Computed values

formula, space group, system, method, vibrational energy ħω of Br in the fixed host (lowest of three modes) [meV], vibrational energy ħω of Br in the fixed host (middle of three modes) [meV], vibrational energy ħω of Br in the fixed host (highest of three modes) [meV]
hafnium(III) nitride, No. 225, "Br bound to the Hf vacancy, Br next to 6 N and 4 Hf", r2SCAN, 24, 24, 29